HSE12s predicts that WU2 (100) (I4/mmm, tetragonal) (film 6.8 angstroms in thickness) has a calculated electronic band gap of 0.0 eV.
DFT (r2SCAN) gives Sn3Pt2MgSr2 (Cm, monoclinic) a calculated electronic band gap of 0.0 eV.
HSE12s predicts that W2Ta2C3Si (010) (C2/m, monoclinic) (film 6.1 angstroms in thickness) has a calculated electronic band gap of 0.0 eV.
HSE12 gives the (010) surface of Ba2CaAg2S4 (C2/m) (8.1 Å film) a calculated electronic band gap of 2.2 eV.
HSE06+D3 gives MoW2Se2S2Te2 (Cm, monoclinic) a calculated electronic band gap of 1.3 eV.
AM05 gives Sc4C3 (I-43d, cubic) a calculated electronic band gap of 0.3 eV.
DFT (r2SCAN) predicts that In2RuMg (Cmcm, orthorhombic) has a calculated electronic band gap of 0.0 eV.
DFT (r2SCAN) predicts that InCuAgHf (110) (F-43m, cubic) (film 9.2 angstroms in thickness) has a calculated electronic band gap of 0.0 eV.
HISS+SOC gives hexalithium uranate (R-3m, rhombohedral) a calculated electronic band gap of 4.7 eV.
hybrid DFT (HSE06) predicts that a (11-20)-cut slab of KCs2I3 (~10 Å slab cut parallel to the {110} planes of the cubic parent structure) has a calculated electronic band gap of 4.5 eV.
DFT (r2SCAN) gives SnPb2S3 (100) (Pmmn, orthorhombic) (film 12.4 angstroms in thickness) a calculated electronic band gap of 1.2 eV.
DFT (PBEsol) gives the (11-20) surface of CaMg2AsSb (P3m1) (11.2 Å film) a calculated electronic band gap of 0.9 eV.
hybrid DFT (HSE06) gives Ag2PtMg6 (10-10) (P-3m1, trigonal) (film 8.1 angstroms in thickness) a calculated electronic band gap of 0.0 eV.
PBEsol+DMFT predicts that ZnNi2Co (100) (I4/mmm, tetragonal) (film 7.1 angstroms in thickness) has a calculated electronic band gap of 0.0 eV.
hybrid DFT (HSE06) predicts that CuAgLaGe2 (100) (I-4m2, tetragonal) (film 6.4 angstroms in thickness) has a calculated electronic band gap of 0.0 eV.
HISS gives a (11-20)-cut slab of Zn4RhIrSi2 (thickness of about 8 Å, with substitution of the outermost Ir by Co) a calculated electronic band gap of 0.0 eV.